Crystal	Case	Theory	Remark	0 K thermochemical threshold energy [eV]
the gas-phase ion-pair formation e⁻ + FeH2(CO)2 → FeH2(CO)⁻ + CO⁺ + e⁻	-	r²SCAN-D4//ωB97X-D3(BJ)	not checked against measurements	13.77
the gas-phase dissociative ionization e⁻ + AlCl(NH3) → Al(NH3)⁺ + Cl + 2 e⁻	-	CCSD(T)//ωB97X-D3(BJ)	not checked against measurements	10.08
gas-phase dissociative ionization e⁻ + Me-amd → CH3NCCH3⁺ + NMe + 2 e⁻	parent molecule: the neutral radical of the N,N'-dimethylacetamidinato ligand	ωB97M-V//ωB97X-D3(BJ)	not checked against measurements	8.99
reaction BF2(NH3)(g) + e⁻ → BF(NH3)⁺(g) + F(g) + 2e⁻	-	CCSD(T)//ωB97X-D3(BJ)	not checked against measurements	12.68
gas-phase dissociative ionization e⁻ + SeH(SMe) → SeH⁺ + SMe + 2 e⁻	-	ωB97M-V//ωB97X-D3(BJ)	not checked against measurements	12.07
AsH2⁺ + OH⁻ channel in the electron-impact ion-pair dissociation of gas-phase AsH2(OH)	-	ωB97M-V//ωB97X-D3(BJ)	not checked against measurements	10.84
dissociative (e,2e) ionization of gas-phase Sc(OH) to Sc⁺ and neutral OH	-	ωB97M-V//ωB97X-D3(BJ)	not checked against measurements; unsure, as CCSD(T) disagrees; spin-contaminated	11.31
gas-phase dissociative electron attachment e⁻ + Al(iPr)Cl → Al(iPr) + Cl⁻	-	PBE0-D3(BJ)//ωB97X-D3(BJ)	not checked against measurements	0.29
loss of Cl⁻ from BCl3 on gas-phase electron attachment to leave neutral BCl2	-	r²SCAN-D4//ωB97X-D3(BJ)	not checked against measurements	1.37
the gas-phase dissociative ionization e⁻ + ZnCl(hfac) → ZnCl + hfac⁺ (rearranged) + 2 e⁻	hfac: hexafluoroacetylacetonato	B2GP-PLYP-D3(BJ)//ωB97X-D3(BJ)	not checked against measurements	14.40
gas-phase dissociative electron attachment e⁻ + ZrCp(OH)2 → Zr(OH)2 + Cp⁻	-	r²SCAN-D4//ωB97X-D3(BJ)	not checked against measurements; a ground state's spin is unsure	2.73
gas-phase ion-pair formation e⁻ + SnH2(iPr) → SnH(iPr)⁺ + H⁻ + e⁻	-	r²SCAN-D4//ωB97X-D3(BJ)	not checked against measurements	8.88
gas-phase dissociative ionization e⁻ + Bi(OtBu) → Bi⁺ + OtBu + 2 e⁻	-	r²SCAN-D4//ωB97X-D3(BJ)	not checked against measurements; an atom's spin-orbit lowering may be too small	9.71
gas-phase dissociative electron attachment e⁻ + CoCl2(PMe3) → CoCl(PMe3) + Cl⁻	-	r²SCAN-D4//ωB97X-D3(BJ)	not checked against measurements	0.02
BCl2⁺ + SiCl3⁻ channel in the electron-impact ion-pair dissociation of gas-phase B(SiCl3)Cl2	-	PBE0-D3(BJ)//ωB97X-D3(BJ)	not checked against measurements	8.24
gas-phase dissociative ionization e⁻ + GaMe2Br → GaMeBr + CH3⁺ + 2 e⁻	-	PBE0-D3(BJ)//ωB97X-D3(BJ)	not checked against measurements	13.06
dissociative electron attachment to gas-phase SnOCl yielding SnCl⁻ + O	-	CCSD(T)//ωB97X-D3(BJ)	not checked against measurements	1.98
dissociative electron attachment to gas-phase RhF2(NH2) forming NH2⁻ and RhF2	-	CCSD(T)//ωB97X-D3(BJ)	not checked against measurements; a ground state's spin is unsure	1.17
gas-phase dissociative electron attachment e⁻ + SnMe(OMe)3 → SnMe(OMe)2 + OCH3⁻	-	PBE0-D3(BJ)//ωB97X-D3(BJ)	not checked against measurements	1.68
gas-phase electron-impact dissociative ionization SbO2Br + e⁻ → O⁺ + SbOBr + 2e⁻	-	B2GP-PLYP-D3(BJ)//ωB97X-D3(BJ)	not checked against measurements	15.85
gas-phase dissociative ionization e⁻ + GeHMeCl → GeHMe + Cl⁺ + 2 e⁻	-	PBE0-D3(BJ)//ωB97X-D3(BJ)	not checked against measurements	16.19
dissociative electron attachment to gas-phase AlCl2(NH2) forming NH2⁻ and AlCl2	-	ωB97M-V//ωB97X-D3(BJ)	not checked against measurements	3.97
dissociative electron attachment to gas-phase TiHF2 yielding TiHF⁻ + F	-	B2GP-PLYP-D3(BJ)//ωB97X-D3(BJ)	not checked against measurements; a ground state's spin is unsure	5.82
reaction SeHI(g) + e⁻ → SeI⁺(g) + H(g) + 2e⁻	-	B2GP-PLYP-D3(BJ)//ωB97X-D3(BJ)	not checked against measurements	11.55